Simulation summary

calcium tin tungsten oxide (CaSnWO6) [P-31c, no. 163] was studied in r²SCAN, where its number of 5s electrons per tin atom in filled states equals 0.6, its occupied Sn 5s band centre relative to the VBM equals -5.80 eV, its number of 5p electrons per tin atom in filled states equals 0.8, its occupied Sn 5p band centre relative to the VBM equals -3.63 eV, its number of 5d electrons per tungsten atom in filled states equals 3.0 and its occupied W 5d band centre relative to the VBM equals -3.89 eV.